Computed values

According to a mean-field microkinetic model on rev-vdW-DF2 (worse than guessing on published processes), thermal ALD of WSi2 on Si-terminated tetragonal WSi2(112) from WCl6, then SiH3N(CH3)2 (doses: 10 Pa for 2 s then 100 Pa for 10 s, with 5 s purges) (remark: this model missed its lab check; some by-products' volatility is assumed; whether it grows is reversed if a metal atom can join or leave the film with one halogen; saturation is unsure, as dense layers rebuild the surface; by-products leave only because the model's crowding weakens their binding; self-limited growth, with solid C favoured; the amount may depend on the film's assumed reach) has a net number of Si atoms deposited per unit area per cycle at 400 °C of 6.0 atoms/nm² and a net number of W atoms deposited per unit area per cycle at 400 °C of 3.0 atoms/nm².
According to a mean-field microkinetic model on RPBE//rev-vdW-DF2 (worse than guessing on published processes), the Ti(N(CH3)2)4/purge/SiH3N(CH3)2/purge sequence for thermal TiSi2 ALD on C54-TiSi2(111) with Si termination (doses: 10 Pa for 2 s then 100 Pa for 10 s, with 5 s purges) (remark: this model missed its lab check; growth from the precursor alone may be false; the model has no sink for the precursor's carbon, so any that stays limits growth; saturation is unsure, as dense layers rebuild the surface; no growth of TiSi2, with solid SiC favoured; that may be false, as this functional puts deposition too far uphill) has a net number of Si atoms deposited per unit area per cycle at 100 °C of 0.00 atoms/nm² and a net number of Ti atoms deposited per unit area per cycle at 100 °C of 0.00 atoms/nm².